Simulation summary

Mg₂ScNi₉ in R3̄m, Cd substitutional on Mg, 1 in 6; PBEsol; DOS near E_F (about ±0.4 eV): 1.068 states/eV per atom; spin polarisation near the Fermi level: -14.31 %; total spin magnetic moment of the cell: 4.899 Bohr magnetons; maximum atom-resolved spin moment: 0.220 Bohr magnetons